First-principles data

At the SCAN level, Hf4S5TeSe2 [Cm] (remark: doubtful: the gap is so narrow that the bands may be inverted) shows a harmonic mean of the directional hole effective masses of 0.415 m_0.

At the LDA level, AlBNAs [P-6m2] shows a harmonic mean of the directional hole effective masses of 0.149 m_0.

At the GGA-PBEsol level, Sc2InAlO6 [Cm] shows a harmonic mean of the directional hole effective masses of 2.901 m_0.

At the GGA-PBEsol level, ordered Mg0.5Cd0.5Te [P3m1] shows a harmonic mean of the directional hole effective masses of 0.293 m_0.

At the MS2 level, SrCaZr2O6 [I-42m] shows a harmonic mean of the directional hole effective masses of 1.085 m_0.

According to GGA-PBE, HfSn2SiO8 [Cmmm] (-1.5% biaxial strain parallel to (001)) has a harmonic mean of the directional hole effective masses of 1.901 m_0, a strain energy Es of 5.457 meV per atom and an average in-plane stress (σxx + σyy)/2 (tensile > 0) of -5.253 GPa.

At the GGA-PBE level, Cd2B2O5 [P-1] (+1.5% biaxial strain in the (010) plane, other dimensions held) (remark: doubtful) shows a harmonic mean of the directional hole effective masses of 3.658 m_0.

According to mBJ, ordered Sn0.75Si0.25O2 [R-3] (ε_[11-20] = +3%, uniaxial) (remark: doubtful) has a harmonic mean of the directional hole effective masses of 2.295 m_0.

According to GGA-PBE, HfSi2O6 [C222] (remark: doubtful) has a harmonic mean of the directional hole effective masses of 2.269 m_0.

According to GGA-PBE, TiSiC2 [P63mc] ((11-20) biaxial strain, ε∥ = +1.6%, ε⊥ = 0) has a harmonic mean of the directional hole effective masses of 1.571 m_0, a strain energy Es of 7.878 meV per atom and an average in-plane stress (σxx + σyy)/2 (tensile > 0) of 6.564 GPa.

At the GGA-PBEsol level, lead zirconate titanate 50/50 [P4/mmm] (using the Ba2ZrTiO6 cell parameters) shows a harmonic mean of the directional hole effective masses of 0.451 m_0.

At the WC level, Sr2ZrTiO6 [Pmm2] (at a pressure of 2 GPa) (remark: doubtful) shows a harmonic mean of the directional hole effective masses of 1.317 m_0.